Computed values

r2SCAN+D3(BJ)+SOC gives the (10-11) surface of Ir2CuAl4 (R-3m) (10.8 Å film) (remark: doubtful: it includes the strain energy of another functional's geometry) an E_surf of 2.50 J m⁻². PET-OMat-S (machine-learned potential) gives a Sc6PAs5(010) slab (#12) (thickness t = 17.1 Å) an E_surf of 1.28 J m⁻². PBEsol gives an Y7Pt2Se2(010) slab (#44) (thickness t = 22.6 Å) an E_surf of 1.56 J m⁻². HSE06 predicts that a TiNb4Mo5(101) slab (#123) (thickness t = 12.5 Å) (remark: doubtful: it includes the strain energy of another functional's geometry) has an E_surf of 2.94 J m⁻². r²SCAN predicts that a KPbP(11-20) slab (#186) (thickness t = 8.3 Å) has an E_surf of 0.48 J m⁻². PBEsol gives a NpAsS(100) slab (#129) (thickness t = 5.7 Å) an E_surf of 1.36 J m⁻². HISS predicts that a Ti2RuB2(100) slab (#127) (thickness t = 8.7 Å) (remark: doubtful: it includes the strain energy of another functional's geometry) has an E_surf of 4.24 J m⁻². LDA gives an AgInZrTe3(010) slab (#11) (thickness t = 6.1 Å) (remark: doubtful: it includes the strain energy of another functional's geometry) an E_surf of 0.58 J m⁻². HISS predicts that a HfPd4Zn5(110) slab (#123) (thickness t = 4.4 Å) (remark: doubtful: it includes the strain energy of another functional's geometry) has an E_surf of 1.38 J m⁻². r²SCAN gives the (001) surface of HfAs (Cmcm) (10.9 Å film) an E_surf of 1.88 J m⁻². optB88-vdW predicts that a Ba2TiSe4(100) slab (#139) (thickness t = 4.9 Å) (remark: doubtful: it includes the strain energy of another functional's geometry) has an E_surf of 0.43 J m⁻². LDA gives a Ni5In(100) slab (#65) (thickness t = 5.5 Å) (remark: doubtful: it includes the strain energy of another functional's geometry) an E_surf of 2.33 J m⁻². PET-OMat-S (machine-learned potential) gives a BaAgCuSb2(100) slab (#129) (thickness t = 7.1 Å) an E_surf of 0.49 J m⁻². r²SCAN predicts that a Zr2Ti2CrN5(110) slab (#107) (thickness t = 4.4 Å) (remark: not the ground state) has an E_surf of 1.39 J m⁻². mBEEF gives a La2AgSi(010) slab (#11) (thickness t = 4.4 Å) (remark: doubtful: it includes the strain energy of another functional's geometry) an E_surf of 0.72 J m⁻². HSE06 gives a Fe3Ir(100) slab (#59) (thickness t = 4.0 Å) (remark: doubtful: it includes the strain energy of another functional's geometry) an E_surf of 1.05 J m⁻².